Computed values

Q: What does DFT (r2SCAN) give for the hafnium nickel germanide HfNi15Ge4 [P4/mmm, no. 123]?
A: The compression modulus is 210 GPa.

Task: estimate the DFT (r2SCAN) result for intermetallic ScPd5 [P6/mmm, no. 191].
Answer: compression modulus 155 GPa

Q: What does DFT (r2SCAN) give for BeCdGe2P4 [I-4, no. 82]?
A: The shallow-donor binding energy in the hydrogenic effective-mass approximation is 26.4 meV, the effective Bohr radius of a hydrogenic donor is 22.4 Å and the static permittivity εs in the screened Coulomb potential of a point charge is 12.1.

Task: estimate the r²SCAN+U result for the barium titanium iridium oxide Ba7Ti20IrO36 [P1, no. 1].
Answer: calculated band gap Eg 0.48 eV

Q: What does r²SCAN+rVV10 give for the potassium scandium antimonide K3ScSb2 [Ibam, no. 72]?
A: The calculated band gap Eg is 1.33 eV.

Q: What does DFT (r2SCAN) give for the (210) surface of Cd2GeO4 [Pnma]?
A: The E_vac − E_VBM is 7.19 eV.

Task: estimate the DFT (r2SCAN) result for the (121) surface of NaSr5Tl6 [Immm].
Answer: γ_surf 0.59 J/m²

Q: What does DFT (r2SCAN) give for the vanadium molybdenum aluminum carbide V12Mo24AlC24 [R-3, no. 148] (non-spin-polarized)?
A: The D_calc is 7.93 g cm⁻³, the cohesive energy per atom is 6.38 eV atom⁻¹ and the Fermi-level density of states is 0.499 per eV per atom.

Task: estimate the DFT (r2SCAN) result for the yttrium nickel sulfide Y2NiS [Cmcm, no. 63].
Answer: D_calc 5.34 g cm⁻³, decomposition energy (negative if stable) 9 meV atom⁻¹, cohesive energy per atom 5.28 eV atom⁻¹ and Fermi-level density of states 0.66 per eV per atom

Task: estimate the DFT (r2SCAN) result for the lithium nickel tin oxide Li2NiSnO4 [I-4m2, no. 119].
Answer: D_calc 5.59 g cm⁻³, decomposition energy (negative if stable) 11 meV atom⁻¹ and cohesive energy per atom 4.61 eV atom⁻¹

Task: estimate the the study of adsorption in HSE06 (starting from r²SCAN+rVV10's structures) result for the (20-3) surface of bismuth mercury selenide Bi4HgSe7 [C2/m, no. 12].
Answer: HSE06 adsorption energy of CO -0.09 eV

Q: What does DFT (LDA) give for the (111) surface of iridium silicide Ir2Si [Pnma, no. 62]?
A: The γ_surf is 2.69 J/m².

Task: estimate the DFT (r2SCAN) result for the (112) surface of platinum cadmium phosphide Pt5CdP [P4/mmm, no. 123].
Answer: vacuum work function 5.17 eV

Q: What does r²SCAN+rVV10 give for Fe5Ni7 [C2/m]?
A: The shear modulus of elasticity is 72 GPa and the Young's modulus is 194 GPa.

Q: What does hybrid DFT (HSE06) give for Cs2LiAsO4 [Cmc21, no. 36]?
A: The calculated direct gap Eg^dir is 5.82 eV and the calculated SOC-corrected band gap is 5.82 eV.

Q: What does r²SCAN+rVV10 give for the (112) surface of YRu2SiC [Cmcm, no. 63]?
A: The γ_surf is 2.05 J/m².

Q: What does a calculation of effective masses (r²SCAN on HSE06's structure, without spin-orbit coupling) give for the calcium lead oxide Ca2PbO4 [Pbam, no. 55]?
A: The absolute CBM offset between spin channels is 0.00 eV, the CB to CB+1 separation ΔE at the CBM k-point is 1.30 eV, the smallest separation ΔE_min to the next band for near-edge hole states is 0.22 eV, the smallest principal effective mass of holes is 1.23 m_e, the effective hole mass mh* along the direction of largest mass is 4.83 m_e and the absolute VBM offset between spin channels is 0.00 eV.

Q: What does r²SCAN+rVV10 give for the (110) surface of LiAlSe2 [I-42d]?
A: The γ_surf is 0.65 J/m².

Task: estimate the DFT (r2SCAN) result for the yttrium tungsten molybdenum oxide Y36WMo5O72 [P-1, no. 2].
Answer: D_calc 5.42 g cm⁻³, decomposition energy (negative if stable) 0 meV atom⁻¹ and cohesive energy per atom 6.98 eV atom⁻¹

Task: estimate the r²SCAN+U result for CaBi16Ni7O48 [C2/m].
Answer: shear modulus of elasticity 64 GPa and Young's modulus 168 GPa

Task: estimate the DFT (r2SCAN) result for intermetallic Y3Co2Al9 [Immm, no. 71].
Answer: mean E_vac for a set of vacancies 1.62 eV

Task: estimate the rev-vdW-DF2 result for InSbS3 [Cmc21, no. 36].
Answer: formation energy per atom -0.42 eV atom⁻¹

Task: estimate the DFT (r2SCAN) result for CaZn2 [Imma].
Answer: formation energy per atom -0.32 eV atom⁻¹
Experimentally, it has a formation enthalpy of -22.5 kcal/mol (298 K).

Q: What does DFT (r2SCAN) give for SiSe [P21/c, no. 14]?
A: The compression modulus is 20 GPa.